Calculated properties

[HSE] KHI [R3m, no. 160]: calculated direct band gap = 5.49 eV, calculated band gap in the presence of spin-orbit coupling = 5.15 eV, calculated minimum direct band gap with spin-orbit coupling = 5.15 eV
[r²SCAN+rVV10] PdTe5 [P2/m, no. 10]: Re(ε) at 633 nm = -18, dielectric loss factor ε″ at 633 nm wavelength = 19
[r²SCAN] Sr6Pt11Sn12 [Ibam, no. 72]: mean net atomic charge of Sr from Bader analysis = 1.44 e, mean net atomic charge of Pt from Bader analysis = -1.30 e, mean net atomic charge of Sn from Bader analysis = 0.47 e
[r²SCAN] Y2SbO2 [I4/mmm]: O 2p orbital occupancy per atom = 4.9, O 2p-band center vs. E_F (occupied states) = -4.47 eV